First-principles data

compound & space group & system & functional & result \\
\hline
orthorhombic Cs$_{2}$KRbSeS & I2$_{1}$2$_{1}$2$_{1}$ & - & r2SCAN & highest zone-centre vibration of the computed cell 156.4 cm⁻¹; energy of mixing from Cs2KRbS2 and Cs2KRbSe2 in the P-4m2 structure 1.950 meV/atom \\
SrZrAsPO8 & Cm & - & PBEsol & highest zone-centre vibration of the computed cell 1138 cm⁻¹ \\
tetragonal Rb$_{2}$VF$_{4}$ & I4/mmm & +1% biaxial strain in the (001) plane, other dimensions held & MACE-MPA-0+D3(BJ) (machine-learned potential) & highest zone-centre vibration of the computed cell 448.4 cm⁻¹; energy relative to the unstrained cell 1.275 meV/atom; mean in-plane stress, positive in tension 1.103 GPa \\
monoclinic AlGaS$_{2}$F$_{2}$ & Pm & - & vdW-DF-C09 & highest zone-centre vibration of the computed cell 776.4 cm⁻¹ \\
zinc-blende GaP & F-43m & - & r2SCAN & highest zone-centre vibration of the computed cell 368.9 cm⁻¹ \\
BeZnSe2 & P-4m2 & - & LDA & highest zone-centre vibration of the computed cell 525.6 cm⁻¹; energy of mixing from ZnSe and BeSe in the F-43m structure 24.25 meV/atom \\
monoclinic K$_{2}$TlGaSe$_{6}$ & Cm & - & LDA & highest zone-centre vibration of the computed cell 198.2 cm⁻¹ \\
triclinic Ca$_{2}$MgAl$_{2}$Se$_{6}$ & P1 & - & HSE06 & highest zone-centre vibration of the computed cell 398.9 cm⁻¹ \\